{"formula": "3C-SiC", "case": "Si-site Ag, 3C polytype, charge 0, spin 3/2, about Td symmetry, nucleus: Si with 4 C at 1.89 Å, 4.36 Å from the atom with the most spin, mean of 6 alike", "xc": "DD-PBE0 on HSE06 geometries", "remark": "the isotropic part lacks core polarization", "Fermi-contact hyperfine coupling a for silicon-29 [MHz]": 0.47, "b(²⁹Si) (A∥ = a + 2b) [MHz]": -0.11}
{"formula": "diamond cubic Si", "sg": "Fd-3m, No. 227", "case": "substitutional Au impurity adjacent to a substitutional In impurity, charge +1, spin 1/2, about Cs symmetry, nucleus: Si with 3 Si at 2.34 to 2.35 Å and 1 Au at 2.40 Å, with the most spin", "xc": "DD-PBE0 on HSE06 geometries", "remark": "the isotropic part lacks core polarization", "Fermi-contact hyperfine coupling a for silicon-29 [MHz]": -43.4, "b(²⁹Si) (A∥ = a + 2b) [MHz]": -23.8}
{"formula": "beta-Si3N4", "case": "N-site C adjacent to antisite Si on the N sublattice, charge +1, spin 1/2, on the N site with 3 Si at a mean 1.73 Å and the N site with 3 Si at a mean 1.73 Å, about C1 symmetry, nucleus: Si with 3 N at 1.69 to 1.70 Å and 1 Si at 2.32 Å, 2.32 Å from the atom with the most spin", "xc": "DD-PBE0 on HSE06 geometries", "remark": "this charge is never the stable one; the isotropic part lacks core polarization", "Fermi-contact hyperfine coupling a for silicon-29 [MHz]": -97.7, "b(²⁹Si) (A∥ = a + 2b) [MHz]": -22.8}
{"formula": "low quartz (SiO2)", "case": "Si-site Zr adjacent to an O interstitial, charge -1, spin 1/2, about C1 symmetry, nucleus: Si with 5 O at 1.66 to 1.79 Å, 1.79 Å from the atom with the most spin", "xc": "HSE06", "remark": "the isotropic part lacks core polarization", "Fermi-contact hyperfine coupling a for silicon-29 [MHz]": 42.4, "b(²⁹Si) (A∥ = a + 2b) [MHz]": -1.28}
{"formula": "sinoite (Si2N2O)", "case": "Si-site Ni, charge -1, spin 3/2, about C1 symmetry, nucleus: Si with 1 O at 1.63 Å and 3 N at 1.68 to 1.73 Å, 3.0 Å from the atom with the most spin", "xc": "PBEsol on HSE06 geometries", "remark": "the isotropic part lacks core polarization", "Fermi-contact hyperfine coupling a for silicon-29 [MHz]": 1.11, "b(²⁹Si) (A∥ = a + 2b) [MHz]": -0.42}
{"formula": "hafnon (HfSiO4)", "case": "Si-site Al adjacent to O-site F, charge -1, spin 1/2, about Cs symmetry, nucleus: Si with 4 O at 1.60 to 1.63 Å, 3.6 Å from the atom with the most spin", "xc": "DD-PBE0 on HSE06 geometries", "remark": "this charge is never the stable one; the isotropic part lacks core polarization", "Fermi-contact hyperfine coupling a for silicon-29 [MHz]": -0.47, "b(²⁹Si) (A∥ = a + 2b) [MHz]": -1.03}
{"formula": "zinc-blende SiGe", "case": "Si-site Ir, an ordered alloy, charge 0, spin 1/2, about C3v symmetry, nucleus: Si with 4 Ge at 2.40 Å, 6.9 Å from the atom with the most spin, mean of 3 alike", "xc": "r2SCAN on HSE06 geometries", "remark": "the isotropic part lacks core polarization", "Fermi-contact hyperfine coupling a for silicon-29 [MHz]": -3.59, "b(²⁹Si) (A∥ = a + 2b) [MHz]": -0.46}